* cubic Sc<sub>2</sub>O<sub>3</sub> [Ia-3], pair made of F replacing O and an O monovacancy, charge state +1: r2SCAN (remark: such values missed their lab check) initial-state O 1s binding-energy shift from the perfect crystal (one atom 2.0 Å from the defect's centre) 0.42 eV, initial-state O 1s binding-energy shift from the perfect crystal (one atom 3.1 Å from the defect's centre) 0.32 eV, initial-state O 1s binding-energy shift from the perfect crystal (one atom 3.2 Å from the defect's centre, the lower in value of 2 sorts there) 0.22 eV, initial-state O 1s binding-energy shift from the perfect crystal (mean over 2 atoms 3.2 Å from the defect's centre, the higher in value of 2 sorts there) 0.33 eV, initial-state O 1s binding-energy shift from the perfect crystal (one atom 3.3 Å from the defect's centre) 0.32 eV, initial-state O 1s binding-energy shift from the perfect crystal (one atom 3.9 Å from the defect's centre) 0.29 eV
* hafnium zirconium oxide HfZrO<sub>4</sub> [Pc], pair made of F replacing O and La replacing Hf, polar orthorhombic polymorph, (001) planes occupied alternately by hafnium and zirconium, defect of net charge -2 at the oxygen position 2.04 to 2.16 Å from 2 Zr and 2.13 Å from 1 Hf: r2SCAN (remark: such values missed their lab check) initial-state O 1s binding-energy shift from the perfect crystal (one atom 3.3 Å from the defect's centre, the lower in value of 2 sorts there) -0.51 eV, initial-state O 1s binding-energy shift from the perfect crystal (one atom 3.3 Å from the defect's centre, the higher in value of 2 sorts there) -0.34 eV, initial-state O 1s binding-energy shift from the perfect crystal (one atom 3.4 Å from the defect's centre) -0.21 eV, initial-state O 1s binding-energy shift from the perfect crystal (one atom 3.5 Å from the defect's centre) -0.28 eV, initial-state O 1s binding-energy shift from the perfect crystal (one atom 3.7 Å from the defect's centre, the lower in value of 2 sorts there) -0.27 eV, initial-state O 1s binding-energy shift from the perfect crystal (one atom 3.7 Å from the defect's centre, the higher in value of 2 sorts there) -0.02 eV
* rhombohedral LaAlO3 [R-3c], N on O's site next to Sr on La's site, charge +2: r2SCAN (remark: such values missed their lab check) initial-state O 1s binding-energy shift from the perfect crystal (one atom 4.0 Å from the defect's centre) 0.11 eV, initial-state O 1s binding-energy shift from the perfect crystal (one atom 4.4 Å from the defect's centre) 0.44 eV
* β-Ga2O3 [C2/m], Ca on Ga's site next to interstitial Ga, charge 0, on the Ga site with 6 O at 1.94 to 2.07 Å: r2SCAN (remark: such values missed their lab check) initial-state O 1s binding-energy shift from the perfect crystal (one atom 1.1 Å from the defect's centre) 0.39 eV, initial-state O 1s binding-energy shift from the perfect crystal (one atom 1.9 Å from the defect's centre) -0.07 eV, initial-state O 1s binding-energy shift from the perfect crystal (one atom 2.6 Å from the defect's centre) -0.57 eV, initial-state O 1s binding-energy shift from the perfect crystal (one atom 2.7 Å from the defect's centre) -1.06 eV, initial-state O 1s binding-energy shift from the perfect crystal (one atom 3.0 Å from the defect's centre) 0.04 eV, initial-state O 1s binding-energy shift from the perfect crystal (one atom 3.1 Å from the defect's centre) -0.26 eV